Ba2SiSe4 (P21/m), Ba vacancy, site 2e at 0.3 0.25 0.58; r2SCAN+rVV10 with HSE06 band edges; (2−/−) charge transition level above the VBM: 1.06 eV; (2−/−) charge transition level below the CBM: 2.19 eV
beta-gallium(III) oxide (No. 12), Zr–vacancy defect pair (Zr_Ga–Va_O); DFT (r2SCAN) (remark: Zr_Ga–v_O(+3) is lower with its parts further apart); (+/3+) charge transition level above the VBM: 1.55 eV
monoclinic yttrium bismuth oxide (YBiO₄) (No. 13), W replacing Bi (W_Bi); r2SCAN with HSE06 band edges (remark: further charges may be stable); (0/+) charge transition level above the VBM: 2.15 eV; donor ionization energy (0/+): 0.01 eV
Hf2RhIrAs2 (Pm), N on As's site, site 1b at 0.12 0.5 0.88; hybrid DFT (HSE06); acceptor ionization energy (−/0): 0.16 eV; (−/0) charge transition level below the CBM: 0.41 eV
tetragonal rutile tin dioxide, Cr replacing Sn (Cr_Sn); r2SCAN with HSE06 band edges (remark: this method failed its lab check on such levels); (+/2+) charge transition level above the VBM: 0.19 eV
half-Heusler ScPtSb (No. 216), vacant Sb site (Va_Sb); DD-RSH-CAM (remark: further charges may be stable); acceptor ionization energy (−/0): 0.29 eV; (−/0) charge transition level below the CBM: 0.46 eV; (2−/−) charge transition level above the VBM: 0.50 eV; (2−/−) charge transition level below the CBM: 0.25 eV
monoclinic strontium bismuth scandium oxide (Sr₂BiScO₆) (No. 14), vacant Bi site (Va_Bi); DD-RSH-CAM; (2+/3+) charge transition level above the VBM: 2.13 eV; (2+/3+) charge transition level below the CBM: 2.88 eV; (5−/−) charge transition level above the VBM: 3.28 eV; (5−/−) charge transition level below the CBM: 1.72 eV
β-strontium imide, vacant H site (Va_H); hybrid DFT (HSE06) (remark: further charges may be stable); (2+/3+) charge transition level above the VBM: 1.09 eV; (2+/3+) charge transition level below the CBM: 2.08 eV; (−/2+) charge transition level above the VBM: 1.23 eV; (−/2+) charge transition level below the CBM: 1.94 eV
zinc-blende AlP (F-43m), Al on P's site; r2SCAN with HSE06 band edges; (0/+) charge transition level above the VBM: 0.98 eV; donor ionization energy (0/+): 1.31 eV; acceptor ionization energy (−/0): 1.73 eV; (−/0) charge transition level below the CBM: 0.56 eV
baddeleyite-type NbON (P21/c), O vacancy; r2SCAN with HSE06 band edges (remark: further charges may be stable); (+/2+) charge transition level above the VBM: 2.18 eV; (+/2+) charge transition level below the CBM: 0.58 eV; donor ionization energy (0/+): 0.33 eV
zinc blende indium phosphide, Ti replacing In (Ti_In); hybrid DFT (HSE06); (0/+) charge transition level above the VBM: 0.59 eV; donor ionization energy (0/+): 0.83 eV; vs experimental value: InP (F-43m): defect level below the conduction band = 0.63 eV (for Ti, deep donor, Ti3+/Ti4+ transition)
non-crystalline Ti₀.₃₃₃₃O₀.₆₆₆₇, C in an interstitial position (Cᵢ), average over sites; DFT (r2SCAN) (remark: the same calculation in HSE06 failed its lab check; a learned potential made the glass); (2−/0) charge transition level above the VBM: 2.94 eV; (−/2+) charge transition level above the VBM: 2.82 eV
tetragonal Cd₅OS₄ (No. 119), Co replacing Cd (Co_Cd), Wyckoff 4e, x = 0, y = 0, z = 0.22; r2SCAN with HSE06 band edges (remark: further charges may be stable); (+/2+) charge transition level above the VBM: 0.02 eV; (+/2+) charge transition level below the CBM: 1.73 eV
tetragonal silver bismuth chromium oxide (AgBiCr₂O₈) (No. 82), Cr self-interstitial (Crᵢ); r2SCAN with HSE06 band edges (remark: further charges may be stable; By its imaginary polar vibration the perfect crystal would distort at 0 K, and these numbers are for the undistorted form); (5+/6+) charge transition level above the VBM: 0.18 eV; (+/2+) charge transition level below the CBM: 0.73 eV
cubic Sm₃Au₃Bi₄ intermetallic (No. 220), O replacing Bi (O_Bi); hybrid DFT (HSE06) (remark: 4f levels left out); acceptor ionization energy (−/0): 0.45 eV; (−/0) charge transition level below the CBM: 0.32 eV; (2−/−) charge transition level above the VBM: 0.60 eV; (2−/−) charge transition level below the CBM: 0.17 eV; (3−/2−) charge transition level above the VBM: 0.68 eV; (3−/2−) charge transition level below the CBM: 0.09 eV
zinc blende gallium arsenide (No. 216), Fe replacing Ga (Fe_Ga); hybrid DFT (HSE06); acceptor ionization energy (−/0): 0.37 eV; (−/0) charge transition level below the CBM: 0.98 eV; vs experimental value: GaAs (F-43m): defect level above the valence band = 0.52 eV (for Fe, acceptor, deep), defect level below the conduction band = 0.85 eV (for Fe, 218 K, acceptor, substitutional, DLOS)
tetragonal LaZnSbO (No. 129), O-on-Sb antisite defect (O_Sb); DD-RSH-CAM (remark: further charges may be stable); (−/+) charge transition level above the VBM: 0.39 eV; (−/+) charge transition level below the CBM: 0.40 eV
CaSeO4 (I41/a), Co on Ca's site; r2SCAN with HSE06 band edges (remark: further charges may be stable); (+/3+) charge transition level above the VBM: 0.23 eV
tetragonal silver cadmium aluminum telluride (AgCd₂AlTe₄) (No. 121), Cr replacing Al (Cr_Al); DD-RSH-CAM; acceptor ionization energy (−/0): 0.56 eV; (−/0) charge transition level below the CBM: 1.66 eV
rhombohedral LaAlO3 (R-3c), interstitial H next to interstitial H; hybrid DFT (HSE06); (0/2+) charge transition level above the VBM: 3.37 eV; (0/2+) charge transition level below the CBM: 2.10 eV; (2−/0) charge transition level above the VBM: 5.40 eV; (2−/0) charge transition level below the CBM: 0.06 eV
B1 lead telluride, Co replacing Pb (Co_Pb); hybrid DFT (HSE06) (remark: further charges may be stable); acceptor ionization energy (−/0): 0.91 eV; (−/0) charge transition level below the CBM: 0.24 eV
Ag2Cd3P10 (R3m), Se on P's site, site 9b at 0.18 0.82 0.24; DD-RSH-CAM (remark: further charges may be stable); (−/+) charge transition level above the VBM: 1.20 eV; (−/+) charge transition level below the CBM: 0.27 eV
GaAlP2 (I-42d), interstitial Al; hybrid DFT (HSE06); (+/3+) charge transition level above the VBM: 0.75 eV; (+/3+) charge transition level below the CBM: 1.53 eV
Sr2MgBiSb (Cmc21), Bi vacancy; DD-RSH-CAM; (+/2+) charge transition level above the VBM: 0.15 eV; (+/2+) charge transition level below the CBM: 1.10 eV; (0/+) charge transition level above the VBM: 1.10 eV; donor ionization energy (0/+): 0.15 eV
orthorhombic indium aluminum antimonide (InAl₄Sb₅) (No. 44), vacant Sb site (Va_Sb), Wyckoff site 2b, x = 0, y = 0.5, z = 0.22; DD-RSH-CAM (remark: further charges may be stable); (−/+) charge transition level above the VBM: 0.66 eV; (−/+) charge transition level below the CBM: 0.97 eV; (3−/−) charge transition level above the VBM: 1.37 eV; (3−/−) charge transition level below the CBM: 0.25 eV
monoclinic Cu₂HgSnSeS₃ (No. 8), Co replacing Sn (Co_Sn); hybrid DFT (HSE06) (remark: further charges may be stable); (2−/−) charge transition level above the VBM: 0.17 eV; (2−/−) charge transition level below the CBM: 0.45 eV
orthorhombic sodium tantalum oxide (NaTa₃O₈) (No. 72), Mn replacing Ta (Mn_Ta), 8j, frac. coords. 0.24 0.26 0; r2SCAN with HSE06 band edges; (+/2+) charge transition level above the VBM: 0.56 eV; (+/2+) charge transition level below the CBM: 3.67 eV
orthorhombic potassium triniobate (No. 63), vacant K site (Va_K); hybrid DFT (HSE06); acceptor ionization energy (−/0): 0.84 eV; (−/0) charge transition level below the CBM: 3.28 eV
β-Li3TaO4 (C2/c), W on Ta's site; r2SCAN with HSE06 band edges; (0/+) charge transition level above the VBM: 4.47 eV; donor ionization energy (0/+): 1.74 eV; acceptor ionization energy (−/0): 4.89 eV; (−/0) charge transition level below the CBM: 1.33 eV; (2−/−) charge transition level above the VBM: 5.25 eV; (2−/−) charge transition level below the CBM: 0.97 eV
rhombohedral Bi₂Se₂S (No. 160), vacant Bi site (Va_Bi), Wyckoff position 3a (0, 0, 0.2); hybrid DFT (HSE06) (remark: further charges may be stable); (3−/+) charge transition level above the VBM: 0.60 eV; (3−/+) charge transition level below the CBM: 0.50 eV
monoclinic InSiSe₃ (No. 12), Br replacing Se (Br_Se), Wyckoff site 4i, x = 0.31, y = 0, z = 0.39; hybrid DFT (HSE06); (−/+) charge transition level above the VBM: 1.06 eV; (−/+) charge transition level below the CBM: 0.20 eV
tetragonal yttrium niobate, Nb self-interstitial (Nbᵢ); r2SCAN with HSE06 band edges; (3+/5+) charge transition level above the VBM: 2.99 eV; (3+/5+) charge transition level below the CBM: 2.46 eV; (2+/3+) charge transition level above the VBM: 3.29 eV; (2+/3+) charge transition level below the CBM: 2.17 eV; (+/2+) charge transition level above the VBM: 3.49 eV; (+/2+) charge transition level below the CBM: 1.96 eV